Calculations on the reaction [C4H10N]* + MoCl5 → Cl* + [C4H10N]MoCl4* at a full inhibitor layer of butylamine (bound by BuNH2 → C4H10N* + ½ H2; 5.9 per nm²), less one molecule per cell, on bare Mo(110) (1.54 nm² cell) with r2SCAN+rVV10 (remark: not checked against measurements) yield a reaction energy (from the separated reactants to the adsorbed products) of -4.46 eV and a reaction energy (from the separated reactants to the separated products) of -0.80 eV. With transition-state theory with Eckart tunneling on ωB97M-V//ωB97X-D3(BJ), we obtain for the vapor-phase oxidative addition (OA) step Co(CO)₃ + H₂O → CoH(OH)(CO)₃ (remark: this method missed its lab check on rates; may be far slower at low pressure) a log10 of the reaction probability per collision (100 °C, high-pressure limit) of -17.2, a log10 of the reaction probability per collision (200 °C, high-pressure limit) of -14.3, a log10 of the reaction probability per collision (300 °C, high-pressure limit) of -12.4 and a log10 of the reaction probability per collision (400 °C, high-pressure limit) of -11.0. With r²SCAN, we obtain for the (10-12)[1-210] symmetric tilt grain boundary in hcp Ti a shortest Ti-Ti distance of 2.76 Å. Calculations on a single NbOCl₂ sheet adopting the NbOI₂ crystal structure (optimized from a polar starting geometry) with r²SCAN (remark: not checked against measurements) yield a valence band maximum relative to the vacuum above of -6.291 eV and a conduction band minimum relative to the vacuum above of -5.153 eV. Calculations on HfCl4 adsorbed on clean C54-TiSi₂(001) (supercell area of 1.57 nm²) with rev-vdW-DF2//r2SCAN+rVV10 (remark: not checked against measurements; the slab has a lower form) yield a molecular adsorption energy (negative if bound) of -3.29 eV. Calculations on gas-phase ligand exchange between GeCl₄ and SiH₃N(CH₃)₂ to form GeCl₃N(CH₃)₂ and SiH₃Cl with transition-state theory with Eckart tunneling on CCSD(T)//ωB97X-D3(BJ) (remark: not checked against measurements; part of the path wasn't followed, so the barrier may be higher; its basis overbinds saddles with such heavy atoms, so the barrier is probably too low) yield a log10 of the rate constant in cm³ molecule⁻¹ s⁻¹ (100 °C, high-pressure limit) of -23.9, a log10 of the rate constant in cm³ molecule⁻¹ s⁻¹ (200 °C, high-pressure limit) of -22.2, a log10 of the rate constant in cm³ molecule⁻¹ s⁻¹ (300 °C, high-pressure limit) of -21.1 and a log10 of the rate constant in cm³ molecule⁻¹ s⁻¹ (400 °C, high-pressure limit) of -20.3. Calculations on the process YHCl₂(g) + e⁻ → YCl₂(g) + H⁺(g) + 2e⁻ with r2SCAN-D4//ωB97X-D3(BJ) (remark: not checked against measurements) yield a thermochemical threshold energy at 0 K of 16.53 eV. Calculations on a free-standing (100) film of 6 cation layers cut from brookite (Pbca) TiO2 (indexed on a 9.2 × 5.4 × 5.1 Å cell, with 1 HCl taken up on each face per 28 Å² cell) with HSE06 on r2SCAN+rVV10 geometries (remark: this method missed its lab check; sensitive to the arrangement of H; the k-mesh can miss a band edge) yield an ionisation energy (from the bulk band edge, mean of both faces) of 9.28 eV.